Computed values

MgGaN (space group #129), (100)-oriented surface, 6.3 Å film | PBE | mean density of states in a window of roughly ±0.2 eV centred on E$_F$ 0.175 states/eV per atom
In$_2$AlN$_2$As (space group #6) | PBEsol | mean density of states in a window of roughly ±0.4 eV centred on E$_F$ 0.118 states/eV per atom
WMoC (space group #119), (100)-oriented surface, 6.5 Å film | r²SCAN (remark: doubtful: it includes the strain energy of another functional's geometry) | surface energy per unit area 2.30 J/m^2
CeCuSb$_2$ (space group #129), (100)-oriented surface, 8.7 Å film | PBEsol | magnetic moment 0.14 μB per atom
Pd$_4$ZrSi (space group #174) | PBEsol (remark: doubtful: it includes the strain energy of another functional's geometry) | E$_{form}$ -0.66 eV atom⁻¹
CGeSi$_4$ (space group #44), (100)-oriented surface, 7.2 Å film | PBEsol | nearest-neighbor distance averaged over all atoms 2.138 angstrom | separation of the film's two opposite outermost atomic planes 6.238 angstrom | separation of the closest pair of atoms 1.857 angstrom
GeSi$_2$C$_2$Sn (space group #156), Bi$_{\mathrm{Sn}}$ (site 2 of 2), 25% Bi | PBE (remark: doubtful) | mean density of states in a window of roughly ±0.4 eV centred on E$_F$ 0.172 states/eV per atom
Ru$_4$IrCu$_3$Al$_6$ (space group #38), Sn$_{\mathrm{Al}}$ (site 2 of 6), 16.7% Sn | r2SCAN+SOC | mean density of states in a window of roughly ±0.4 eV centred on E$_F$ 0.490 states/eV per atom